Computed values

hydroxylated monoclinic HfO2(-111), with 2.3 terminal OH and 2.3 bridging OH per nm², surface O atom (bonded to 3 Hf, and to Hf of the adsorbate; 1.3 Å below the adsorbate-free surface's top heavy atom) beside the adsorbed product of the step O-Hf(NMe2)3* → O-Hf(NMe2)(NMeCH2)* + HNMe2 (earlier: Hf(NMe2)4 binds at O-H and loses NMe2 as HNMe2), coverage 0.76 per nm² | HSE06 ΔSCF on r2SCAN+rVV10 geometries (remark: its lab check passed, but had no case like this; the product may have lower forms) | O 1s XPS binding energy referred to the vacuum level of the surface before adsorption and calibrated to a single measured peak: 535.53 eV | O 1s CLS relative to the substrate component: 0.34 eV
gas-phase dissociation Zr(OtBu)2 → Zr(OtBu) + OtBu | B2GP-PLYP-D3(BJ)//ωB97X-D3(BJ) (remark: not checked against measurements; spin-contaminated) | bond strength (BDE, 0 K): 5.14 eV
amorphous W36Si14N50 with one W atom replaced by Al, arithmetic mean over sites | RPBE on r2SCAN geometries (remark: not checked against measurements; a learned potential made the glass; only 1 site gave a value; sites were chosen for an easy hop of the host's atom) | dopant–vacancy pair binding energy, adjacent W vacancy, positive if attractive: 0.36 eV | E_a(vacancy hop) − E_a(W self-hop), from barrier difference minus vacancy binding: -0.89 eV
wurtzite Al0.75Sc0.25N doped with 12.5% La on the cation sites, unstressed, disorder represented by a single Al30Sc12La6N48 quasirandom cell | HSE06 on r2SCAN+rVV10 geometries (remark: this method missed its lab check) | calculated band-gap energy (counting any defect levels): 3.5 eV
Al-substituted InGaZnO4 (R3m, 11.1% of the Zn sublattice, 1.4×10²¹ cm⁻³), Ga and Zn ordered into separate layers, periodic impurities in the neutral charge state, lattice vectors from r2SCAN before doping, SOC off | TASK on r2SCAN geometries (remark: not checked against measurements) | cell volume times rms matrix element of the dopant potential between conduction states separated by 0.73 Å⁻¹ and lying 1.51 eV from the band edge: 8 eV Å³
a-GaZnO (Ga:Zn = 1:5), O atom (bonded to 1 Ga and 3 Zn; 2.84 Å from the defect) at an O vacancy (charge +2; the missing O was bonded to 1 Ga and 3 Zn; nearest metals Zn at 2.1 Å, Zn at 2.2 Å, Zn at 2.3 Å, Ga at 2.4 Å and Zn at 3.5 Å) | r2SCAN (remark: such values missed their lab check; a learned potential made the glass; includes a lasting rearrangement of the glass) | ¹⁷O NMR quadrupolar coupling parameter C_Q: -4.48 MHz | quadrupolar asymmetry parameter η_Q: 0.62
clean Si0.75Ge0.25(001)-(2×1) surface, pseudomorphically strained to Si (−1.0% strain), reaction SiH4(g) → SiH3* + H* (dissociative adsorption) at the two atoms of one dimer (bare Ge and bare Ge), A = 2.36 nm² per surface cell | r2SCAN+rVV10 (remark: this method missed its lab check on barriers; one random arrangement of the alloy) | activation energy with respect to the adsorbed reactant: 0.59 eV | transition state energy with respect to the isolated reactants: 0.20 eV | reverse activation barrier E_a(rev): 1.79 eV | effective energy barrier (largest climb from any state to any later state on the path): 0.59 eV
reaction RhCp(CO)2* → Rh(CO)2* + (Cp)* on Rh(111) precovered with 5.1 O per nm², in-plane cell area 1.57 nm² | harmonic transition-state theory on rev-vdW-DF2 (remark: this method missed its lab check on clean surfaces' barriers; a lower path may have been missed; DFT didn't follow the whole path; may be too fast, as any rise to the separated fragments isn't counted) | decadic logarithm of the forward rate coefficient in s⁻¹ at 200 °C: -0.5 | decadic logarithm of the forward rate coefficient in s⁻¹ at 300 °C: 1.9 | decadic logarithm of the forward rate coefficient in s⁻¹ at 400 °C: 3.7 | log10(reaction probability per collision from the gas) at 300 °C, site blocking by the layer ignored: 0.0
the reaction IrCp(CO)2(g) + 3/2 Al(CH3)2Cl(g) → IrAl(s) + 1/2 AlCl3(g) + CpH(g) + 3/2 C2H2(g) + 2 CO(g) + 5/2 H2(g) | CCSD(T) with measured sublimation enthalpies and rev-vdW-DF2's formation energy of the solid | ΔH_298K for the reaction: 3.55 eV
a-SiO2 slab with 4.1 surface OH per nm², reaction O-H* + MoCl5 → O-MoCl4* + HCl at a full inhibitor layer of trimethoxy(propyl)silane (bound by Si(nPr)(OMe)3 + H* → SiC5H13O2* + CH4O; 2.8 per nm²), less one molecule per cell,, 1.45 nm² supercell, gas pressure 10 Pa | transition-state theory on HSE06-D3(BJ)//r2SCAN+rVV10 (remark: not checked against measurements; one patch of a glass that a learned potential made; the slab has a lower form; with estimated vibrations) | log10 of the site-normalized net reaction rate in s⁻¹ at 250 °C, with competing channels neglected: 0.4 | log10 of the site-normalized net reaction rate in s⁻¹ at 400 °C, with competing channels neglected: 0.1 | log10 of the site-normalized net reaction rate in s⁻¹ at 550 °C, with competing channels neglected: -0.1
NiSi2, (112) surface, fluorite structure, unreconstructed, terrace ending in a whole Si-Ni-Si layer, vicinal to (111), second lowest-energy edge termination in PBEsol at midway chemical potentials, whose least coordinated atom is Si with 5 neighbours, with 1 more Si atom per period than the crystal and its terraces would have | PBEsol (remark: not checked against measurements) | surface energy γ (chemical potentials midway between the pure elements' limits): 1.6 J/m^2
wurtzite AlN, point defect H_i, most stable configuration on the diffusion path | PBEsol (remark: a rival form or path lies close; not checked against measurements) | lowest eigenvalue of the elastic dipole tensor in charge state +1, with the Fermi level at the VBM (positive for lattice expansion): 3.4 eV | intermediate principal value of the elastic dipole tensor (positive = expansive) for charge state +1, Fermi level at the VBM: 3.4 eV | largest eigenvalue of the defect force-dipole tensor at charge +1, with the Fermi level at the valence band edge (positive when the defect expands the lattice): 13.0 eV
wurtzite CdS, point defect Si_Cd | HSE06 + a hydrogenic model with r2SCAN's band mass | (2+/+) level relative to the valence band maximum: 2.11 eV | (2+/+) level's depth below the conduction band minimum: 0.12 eV | (+/0) level relative to the valence band maximum: 2.20 eV | (+/0) level's depth below the conduction band minimum: 0.03 eV
a-InGaO (In:Ga = 3:1), O atom (neighbours Ga at 1.89 Å (which has 3 O), In at 2.21 Å (5 O), In at 2.29 Å (6 O), In at 2.37 Å (6 O); 2.66 Å from the defect) at an O vacancy (charge +1; the missing O was bonded to 3 In and 1 Ga; nearest metals Ga at 1.9 Å, In at 2.1 Å, In at 2.4 Å, In at 2.5 Å and In at 3.7 Å) | HSE06 on r2SCAN geometries (remark: a learned potential made the glass; this form is never the stable one in HSE06) | s-orbital spin population in the atom's PAW sphere: 0.007 electrons | on-site p spin magnetisation within the PAW radius: 0.055 electrons
outward diffusion of O at the ferromagnetic Co(0001) surface, 2.1 O atoms/nm², from its most stable site up to 2.15 Å deep to that on the surface | r2SCAN+rVV10 + harmonic transition-state theory on rescaled rev-vdW-DF2 geometries and vibrations | decimal logarithm of the rate constant k in reciprocal seconds at 200 °C: 10.8 | decimal logarithm of the rate constant k in reciprocal seconds at 300 °C: 11.2 | decimal logarithm of the rate constant k in reciprocal seconds at 400 °C: 11.4
HfZrO4 (hafnium zirconium oxide) (space group Pc), point defect Au_Hf, polar orthorhombic phase, Hf and Zr in alternate (001) planes, charge -3, atom: O with 1 Au at 2.02 Å, 2 Zr at 2.05 to 2.50 Å, 1 Hf at 2.19 Å and 2 O at 2.44 to 2.48 Å, 2.0 Å from the defect | PBEsol ΔSCF on r2SCAN geometries (remark: such values missed their lab check) | O 1s BE shift referenced to the same crystallographic site in the pristine host: -0.13 eV | O 1s core-level binding energy shift relative to the average over O sites in the perfect crystal: -0.36 eV